First-principles data

1. [TiO(C₂H₄O₂)(OH)₂]²⁻ anion in water, distorted square pyramidal, singlet, ligand bound by 2 alcohol O; ligand, in any protonation state: ethylene glycol: ωB97M-V/SMD//B3LYP-D4 with no outer waters Ti charge in Knizia's intrinsic atomic orbital scheme 1.36 e, intrinsic atomic orbital charge on the ethylene glycol ligand -1.24 e, mean partial charge per coordinated hydroxide in the intrinsic atomic orbital basis -0.60 e, IAO atomic charge of the oxido ligand -0.92 e, net atomic charge of the most positive H from IAO population analysis 0.372 e